Simulation summary

BN (boron nitride) (P6₃/mmc, No. 194), started as NiAs type by rev-vdW-DF2 → total-energy difference E − E_Fmm2 1763 meV atom⁻¹